LaCo2Ge (space group R-3m), (11-20) surface, 4.0 Å film by vdW-DF => N(E) within ~0.2 eV of EF 0.936 states/eV per atom
(001) ordered In0.5Ga0.5Bi surface (space group P-4m2), 14.3 Å film by DFT (PBEsol) (remark: doubtful) => N(E) within ~0.2 eV of EF 0.284 states/eV per atom